{"formula": "AgI", "sg": "F-43m", "xc": "r²SCAN", "mass per unit volume [g/cm3]": 5.48, "ΔE vs. competing phases [meV per atom]": -81, "E_coh per atom [eV per atom]": 2.37, "measured": "density = 5.67 g/cm³ (miersite, calculated from X-ray cell); AgI (phase not stated): cohesive energy = 109 kcal/mol (four-coordinate structure)"}
{"formula": "Bi2SnTe4", "sg": "R-3m", "xc": "r²SCAN+rVV10", "mass per unit volume [g/cm3]": 7.29, "ΔE vs. competing phases [meV per atom]": 0, "E_coh per atom [eV per atom]": 2.93, "measured": "density = 7.49 g/cm³ (trigonal, calculated from lattice parameters)"}